Computed values

Compound; Space group; Method; Refractive index at 589 nm (across c); Refractive index at 589 nm (along c)
Ca4Bi2Te; No. 122; r²SCAN+rVV10 shifted to the HSE06 gap; 4.39; 4.60
K2MoOCl5; No. 107; r²SCAN+U+rVV10 shifted to the HSE06 gap; 1.92; 1.98